Simulation summary

formula; symmetry; case; theory; remark; result; measured
LaAgF4; R-3m; neutral silver monovacancy, supercell size: 24 atoms; DFT-PBEsol; -; "computed largest spacing between adjacent energy levels near the Fermi level 2.916 eV; computed energy gap between occupied and unoccupied states 0.060 eV"; -
InGaZnO4; R3m; (11-20)-oriented surface, slab thickness = 8.3 Å; DFT-PBEsol; -; "mean distance to the closest neighbouring atom 1.944 angstrom; extent of the slab's atomic coordinates along the surface normal 6.828 angstrom; minimum atomic pair distance r_min 1.851 angstrom"; -
AcOCl; P4/nmm; -; DFT-PBEsol; -; "orientationally averaged electronic relative permittivity εr,∞ 4.171; long-wavelength refractive index n∞ averaged over polarisation directions 2.042; linear birefringence (e-ray index minus o-ray index) -0.031"; -
TaTi3Si4; Pmmm; neutral hydrogen at an interstitial site, 32-atom supercell, referenced to the pure elements; DFT-r2SCAN; doubtful: it includes the strain energy of another functional's geometry; ΔEf 0.85 eV; -
ZrTe2; P-3m1; neutral Te vacancy, 27-atom cell, Zr-rich; PET-OMAD-S (machine-learned potential); doubtful: it includes the strain energy of another functional's geometry; ΔEf 1.03 eV; -
SnSi5C6; P3m1; -; DFT-r2SCAN; -; "computed largest spacing between adjacent energy levels near the Fermi level 1.032 eV; computed energy gap between occupied and unoccupied states 1.032 eV"; -
Ga5NP3As; Imm2; (100)-oriented surface, slab thickness = 7.5 Å; optB88-vdW; -; electron affinity χ 4.69 eV; -
PtIn2; -; (111) surface slab, around 15 angstroms thick, outermost indium swapped out for tin; DFT-PBE; -; computed band-gap energy 0.00 eV; -
VSnSe4; C2/m; two-dimensional crystal, 1L; PBE+D3(BJ); -; cleavage energy Ecl 0.46 J m⁻²; -
SiGe3; P-4m2; -; HSE06@PBE; -; "computed largest spacing between adjacent energy levels near the Fermi level 0.840 eV; computed energy gap between occupied and unoccupied states 0.840 eV"; -
SrZrO3; Pnma; (100) surface, 8.7 Å film; TPSS; doubtful: it includes the strain energy of another functional's geometry; surface energy σ 1.17 J m⁻²; -
Sc2CuS3Se; P-6m2; Br substituting for Se, 1 in 4; PBE+D3(BJ); -; "a 3.755 angstrom; unit cell dimension c 11.93 angstrom; mean distance between the dopant and its 6 nearest neighbours 2.918 angstrom; change in average atomic volume -0.233 %"; -
GeSb2Se2Te2; R3m; -; rev-vdW-DF2; -; enthalpy of formation -0.18 eV atom⁻¹; -
HfSiO4; Cmmm; (010)-oriented surface, slab thickness = 13.0 Å; r²SCANh; -; computed band-gap energy 3.00 eV; bulk HfSiO4 (amorphous): band gap = 6.0 eV
CoCu3; Pmmm; -; BLYP; -; "density of states within about 0.2 eV of the Fermi energy 0.828 states/eV per atom; Fermi velocity averaged over the Fermi surface 3.109 10⁵ m/s; spin polarisation near the Fermi level -63.43 %; largest atomic spin magnetic moment 1.464 Bohr magnetons"; -
TiNiGe2; Pmn21; (110) surface, 9.8 Å film; DFT-PBE; -; density of states within about 0.2 eV of the Fermi energy 0.655 states/eV per atom; -
CsOs2O6; I4_1/amd; substitutional carbon impurity at the oxygen site, sublattice concentration 1/24; DFT-r2SCAN; -; substitution energy E_sub 3.72 eV; -
RbBaI3; Pnma; -; DFT-PBEsol; -; average electron effective mass 0.99 m_0; -
BiSbSe2Te; R3m; -; r²SCAN+rVV10; -; average electron effective mass 0.15 m_0; -
LaLu3O4Cl4; I4mm; -; DFT-PBE; -; enthalpy of formation -3.00 eV atom⁻¹; -
epsilon-GaTe; -; two-dimensional crystal, 1L; PET-OMat-S+D3(BJ) (machine-learned potential); -; cleavage energy Ecl 0.31 J m⁻²; -
TaWMoN3; P3m1; substitutional bismuth impurity at the tantalum site, sublattice concentration 1/4; optB88-vdW; -; density of states within about 0.4 eV of the Fermi energy 0.469 states/eV per atom; -
ordered Sn0.8Ge0.2S0.6Te0.4; R3m; (010)-oriented surface, slab thickness = 8.3 Å; DFT-PBE; -; electron affinity χ 3.75 eV; -
ordered InAl0.5Ga0.5S3; R3; neutral aluminum-on-indium antisite (site 2 of 2), 30-atom supercell, referenced to the pure elements; DFT-r2SCAN; doubtful: it includes the strain energy of another functional's geometry; ΔEf -1.21 eV; -